## non-crystalline Al₂O₃ with 7.2 surface OH groups per square nanometer, reaction Mo(CO)6 → Mo(CO)5* + CO at a full inhibitor layer of trichloro(propyl)silane (bound by Si(nPr)Cl3 + H* → SiC3H7Cl2* + HCl; 2.7 per nm²), 1.11 nm² slab cell, gas phase at 10 Pa
transition-state theory on r2SCAN+rVV10 results
remark: not checked against measurements; a higher saddle may lie on the way; one patch of a glass that a learned potential made; the slab has a lower form; with estimated vibrations
log10(net TOF / s⁻¹) at 150 °C, without competing reactions: -35.1
log10(net TOF / s⁻¹) at 250 °C, without competing reactions: -28.5
log10(net TOF / s⁻¹) at 350 °C, without competing reactions: -23.9

## amorphous SiO2 with 4.1 OH per nm², reaction O-H* + Ru(dmbd)(CO)3 → O-Ru(CO)3(dmbd·H)* (Ru(dmbd)(CO)3 = tricarbonyl(2,3-dimethylbutadiene)ruthenium) at a full inhibitor layer of bis(dimethylamino)dimethylsilane (bound by SiMe2(NMe2)2 + H* → SiC4H12N* + C2H7N; 2.1 per nm²), less one molecule per cell,, 1.45 nm² cell, gas at 10 Pa
transition-state theory on optB88-vdW//r2SCAN+rVV10 results
remark: not checked against measurements; one patch of a glass that a learned potential made; the reference layer relaxed to a lower form; the slab has a lower form; with estimated vibrations
log10(net TOF / s⁻¹) at 150 °C, without competing reactions: -18.8
log10(net TOF / s⁻¹) at 250 °C, without competing reactions: -15.9
log10(net TOF / s⁻¹) at 350 °C, without competing reactions: -13.9

## amorphous HfO2 with 6.7 OH per nm², reaction O-H* + HfCp2Me2 → O-Hf(C5H5)Me2* + CpH (HfCp2Me2 = bis(cyclopentadienyl)dimethylhafnium) at a full inhibitor layer of butanethiol (bound by BuSH + OH* → C4H9S* + H2O; 3.3 per nm²), 1.19 nm² cell, gas at 10 Pa
transition-state theory on r2SCAN+rVV10 results
remark: not checked against measurements; a surface atom is drawn up, over an unknown barrier; an unconfirmed saddle; one patch of a glass that a learned potential made; the separated products may be too high; with estimated vibrations
log10(net TOF / s⁻¹) at 150 °C, without competing reactions: -29.0
log10(net TOF / s⁻¹) at 250 °C, without competing reactions: -24.0
log10(net TOF / s⁻¹) at 350 °C, without competing reactions: -20.5

## W (110), bare, reaction Mo(CO)6 → Mo(CO)5* + CO* at a full inhibitor layer of thiophene (bound by thiophene → C4H4S*; 2.7 per nm²), less one molecule per cell,, 1.48 nm² slab cell, gas phase at 10 Pa
transition-state theory on optB88-vdW//r2SCAN+rVV10 results
remark: not checked against measurements; an upper limit; other bonds change too; with estimated vibrations
log10(net TOF / s⁻¹) at 150 °C, without competing reactions: 4.2
log10(net TOF / s⁻¹) at 250 °C, without competing reactions: 4.2
log10(net TOF / s⁻¹) at 350 °C, without competing reactions: 4.1

## clean TiN (100) facet, reaction [C2H3O2]* + WF6 → F* + [C2H3O2]WF5* at a full inhibitor layer of acetic acid (bound by AcOH → C2H3O2* + ½ H2; 5.6 per nm²), 1.78 nm² slab cell, gas phase at 10 Pa
transition-state theory on r2SCAN+rVV10 results
remark: not checked against measurements; an unconfirmed saddle; its electronic state is in doubt; the adsorbed precursor is ionized, so this holds only at about one per cell; the product can fall back, so it assumes a further step that takes 1 s; with estimated vibrations
log10(net TOF / s⁻¹) at 250 °C, without competing reactions: -6.2
log10(net TOF / s⁻¹) at 400 °C, without competing reactions: -7.7
log10(net TOF / s⁻¹) at 550 °C, without competing reactions: -8.6

## bare Cu(111), reaction toluidine → C7H8N* + H* (by C-H scission; toluidine = p-toluidine), 0.88 nm² cell, gas at 10 Pa
transition-state theory on r2SCAN+rVV10 results
remark: this method missed its lab check on sticking probabilities; assumes that the H is carried off
log10(net TOF / s⁻¹) at 150 °C, without competing reactions: -0.6
log10(net TOF / s⁻¹) at 250 °C, without competing reactions: 0.3
log10(net TOF / s⁻¹) at 350 °C, without competing reactions: 0.1
log10(net TOF / s⁻¹) at 450 °C, without competing reactions: 0.1

## hydroxylated monoclinic ZrO2(-111), with 4.5 bridging OH per nm², reaction OH* + BuSH → SBu* + H2O (BuSH = butanethiol), 1.33 nm² cell, gas at 10 Pa
transition-state theory on ωB97M-V//r2SCAN+rVV10 results
remark: r2SCAN+rVV10 missed its lab check on sticking probabilities; includes a rearrangement of the surface; no saddle was found
log10(net TOF / s⁻¹) at 150 °C, without competing reactions: 4.0
log10(net TOF / s⁻¹) at 250 °C, without competing reactions: 3.8
log10(net TOF / s⁻¹) at 350 °C, without competing reactions: 3.6
log10(net TOF / s⁻¹) at 450 °C, without competing reactions: 3.5

## bare Ru(0001), reaction Ru(tmm)(CO)3 → C7H5O3Ru* + H* (by C-H scission; Ru(tmm)(CO)3 = tricarbonyl(trimethylenemethane)ruthenium) at a full inhibitor layer of pentanenitrile (bound by BuCN → C5H8N* + ½ H2; 2.5 per nm²), 1.57 nm² cell, gas at 10 Pa
transition-state theory on optB88-vdW//r2SCAN+rVV10 results
remark: not checked against measurements; assumes that the H is carried off; with estimated vibrations
log10(net TOF / s⁻¹) at 150 °C, without competing reactions: -5.3
log10(net TOF / s⁻¹) at 250 °C, without competing reactions: -4.5
log10(net TOF / s⁻¹) at 350 °C, without competing reactions: -4.0

## non-crystalline Si₃N₄ with 4.3 surface NH₂ and 4.3 surface NH per square nanometer, reaction CHO2* + H2 → HCOOH + H* at a full inhibitor layer of HCOOH (bound by HCOOH + NH2* → CHO2* + NH3; 4.3 per nm²), 1.16 nm² slab cell, gas phase at 10 Pa
transition-state theory on r2SCAN+rVV10 results
remark: this method missed its lab check on layers' densities and losses; its edge-sharing tetrahedra may be unusually reactive; one patch of a glass that a learned potential made; the loss may only thin the layer; the slab has a lower form
log10(net TOF / s⁻¹) at 150 °C, without competing reactions: -20.8
log10(net TOF / s⁻¹) at 250 °C, without competing reactions: -16.4
log10(net TOF / s⁻¹) at 350 °C, without competing reactions: -13.4
log10(net TOF / s⁻¹) at 450 °C, without competing reactions: -11.2

## Mo (110), bare, reaction [O]* + Mo(CO)6 → [O]Mo(CO)5* + CO at a full inhibitor layer of CF3COOH (bound by CF3COOH → C2OF3* + O* + ½ H2; 3.9 per nm²), 1.54 nm² slab cell, gas phase at 10 Pa
transition-state theory on rev-vdW-DF2//r2SCAN+rVV10 results
remark: not checked against measurements; with estimated vibrations
log10(net TOF / s⁻¹) at 150 °C, without competing reactions: -24.1
log10(net TOF / s⁻¹) at 250 °C, without competing reactions: -20.2
log10(net TOF / s⁻¹) at 350 °C, without competing reactions: -17.5

## non-crystalline InGaZnO₄ with 6.9 surface OH groups per square nanometer, reaction O-H* + HfCl4 → O-HfCl3* + HCl at a full inhibitor layer of butanethiol (bound by BuSH + OH* → C4H9S* + H2O; 5.2 per nm²), less one molecule per cell,, 1.16 nm² slab cell, gas phase at 10 Pa
transition-state theory on HSE06-D3(BJ)//r2SCAN+rVV10 results
remark: not checked against measurements; from a constrained structure, not a true saddle; one patch of a glass that a learned potential made; the separated products may be too high; the slab has a lower form; the true top may be higher; with estimated vibrations
log10(net TOF / s⁻¹) at 150 °C, without competing reactions: 2.9
log10(net TOF / s⁻¹) at 250 °C, without competing reactions: 2.0
log10(net TOF / s⁻¹) at 350 °C, without competing reactions: 1.4

## amorphous Ta2O5 with 4.7 OH per nm², reaction O-H* + Ru(EtCp)2 → O-Ru(EtCp)* + EtCpH (Ru(EtCp)2 = bis(ethylcyclopentadienyl)ruthenium) at a full inhibitor layer of bis(dimethylamino)dimethylsilane (bound by SiMe2(NMe2)2 + H* → SiC4H12N* + C2H7N; 3.1 per nm²), 1.27 nm² cell, gas at 10 Pa
transition-state theory on r2SCAN+rVV10 results
remark: not checked against measurements; from a constrained structure, not a true saddle; one patch of a glass that a learned potential made; the final products' energy is unknown; the slab has a lower form; with estimated vibrations
log10(net TOF / s⁻¹) at 150 °C, without competing reactions: -70.6
log10(net TOF / s⁻¹) at 250 °C, without competing reactions: -57.5
log10(net TOF / s⁻¹) at 350 °C, without competing reactions: -48.7